According to vdW-DF2, the (010) surface of ScAuSnS2Se (Cmcm) (7.0 Å film) has an ionisation energy of 5.61 eV. At the PBE0@PBE level, a (112̄0) slab of cadmium zinc selenide (CdZn₂Se₃) (P3m1) (8.2 Å thick film) shows an ionisation energy of 6.75 eV. According to DFT-HSE06, a (100) slab of barium yttrium nickel oxide (BaY₂NiO₅) (Immm) (3.7 Å thick film) (remark: not the ground state) has an ionisation energy of 5.02 eV. According to DFT-r2SCAN, a (010) slab of strontium tungsten oxide (SrW₂O₆) (C2/m) (13.2 Å thick film) has an ionisation energy of 6.23 eV. At the MS-B86bl level, a nanosheet of C2 Mn1 O6 (R3̄) (1-layer) shows an ionisation energy of 7.74 eV. According to DFT-PBEsol, a (100) slab of I1 N3 Rb2 (P4/mbm) (12.4 Å thick film) has an ionisation energy of 5.40 eV. At the DFT-r2SCAN level, a (010) slab of Cs2 H1 Pb1 Sb1 (P2₁/m) (11.6 Å thick film) shows an ionisation energy of 2.64 eV. At the DFT (LDA) level, the (10-10) surface of Cs2PbCl6 (P-3m1) (18.9 Å film) shows an ionisation energy of 6.39 eV. According to DFT-r2SCAN, the (100) surface of Cd3Hg2Te5 (Imm2) (4.6 Å film) has an ionisation energy of 5.44 eV. At the DFT-HSE06 level, a (100) slab of Al3 As1 Sb2 (I4̄m2) (4.3 Å thick film) shows an ionisation energy of 5.56 eV. According to DFT-r2SCAN, a (001) film of Sr5Sn2 (about 8 Å thick, with Pb for the outermost Sn) has an ionisation energy of 2.94 eV. According to optPBE-vdW, a (112̄0) slab of O3 Si1 Zn1 (R3m) (11.0 Å thick film) has an ionisation energy of 7.10 eV. According to DFT-r2SCAN, a (010) slab of indium gallium phosphide (In₃Ga₂P₅) (Imm2) (10.1 Å thick film) has an ionisation energy of 5.22 eV. According to HSE06+D3(BJ), a sheet of Sn4PtS8Se2 (Cm) (1 layer) has an ionisation energy of 6.72 eV. At the DFT-HSE06 level, the (100) surface of Cs2SnCl2I2 (I4/mmm) (13.8 Å film) shows an ionisation energy of 5.12 eV. At the DFT-PBEsol level, a (001) slab of yttrium aluminum oxide (YAl₃O₆) (C2/c) (10.2 Å thick film) shows an ionisation energy of 6.27 eV.